Q: What does HSE give for a vacancy of Ga in InGaZnO4 (space group P2/m) (Ga and Zn ordered in rows, charge 0, spin 1/2, about C1 symmetry, nucleus: O with 1 O at 1.32 Å and 2 Zn at 2.11 to 2.15 Å, 1.32 Å from the atom with the most spin) (remark: the state is in doubt)?
A: The smallest-magnitude principal value of the ¹⁷O hyperfine tensor is 24.7 MHz, the ¹⁷O principal hyperfine coupling constant (middle by magnitude) is 28.6 MHz, the largest-magnitude principal value of the ¹⁷O hyperfine tensor is -190 MHz and the core contribution to the ¹⁷O Fermi contact term is 59.3 MHz.

Task: estimate the scalar-relativistic MP2 result for the isolated neutral K–W diatomic system (most stable electronic state found, E = 0 for the dissociated atoms) (remark: not checked against measurements; lacks spin-orbit coupling, which matters here).
Answer: interaction energy ΔE_int at 1.6 Å 12.33 eV, interaction energy ΔE_int at 1.8 Å 5.786 eV and interaction energy ΔE_int at 2 Å 2.826 eV

Q: What does r2SCAN+rVV10 give for hexafluorobutadiene adsorbed on dried amorphous SiO2, with strained, exposed Si and 1.4 free OH per nm² (coverage 0.69 per nm², intact) (remark: one small patch, and a learned potential made the glass; the surface is metastable, as it has a lower form; at best metastable, as a reacted form is lower in r2SCAN+rVV10)?
A: The surface deformation energy is 0.02 eV, the adsorbate preparation energy is 0.07 eV, the E_int between the deformed adsorbate and surface is -0.79 eV and the nonlocal vdW term of the adsorption energy is -0.53 eV.

Q: What does RPBE//rev-vdW-DF2 give for the reaction NH2NH* → NHNH* + H* on Mo(110)?
A: The reaction barrier measured from the adsorbed reactant is 1.10 eV.